- a free-standing (100) film of 7 cation layers cut from polar orthorhombic (Pmn21) HfO2, indexed on a 3.4 × 5.1 × 3.8 Å cell, bare: one-shot HSE06 on r2SCAN+rVV10 orbitals and geometries (remark: not checked against measurements; it may have no barrier to the lower form; only metastable; the k-mesh can miss a band edge) electron affinity (from the bulk band edge, mean of both faces) 0.97 eV